Task: estimate the r²SCAN+rVV10 result for AlN(10-10), with one OH on each top Al and one H on each top N, after adsorbing 8.6 HF per nm² (lateral cell area of 0.93 nm²) (remark: a rebuilt layer, which a real surface needn't reach; the starting surface has a lower form).
Answer: number of broken back bonds per cell 16

Task: estimate the r²SCAN+rVV10 result for initially bare bixbyite In2O3(111), after adsorbing 5.1 HCl per nm² (1.78 nm² cell) (remark: a rebuilt layer, which a real surface needn't reach).
Answer: number of broken back bonds per cell 5